DFT results

LiPuCl6 (space group P-31m) was studied in hybrid DFT (HSE06), where its computed minimum vertical gap between the valence and conduction bands equals 2.15 eV.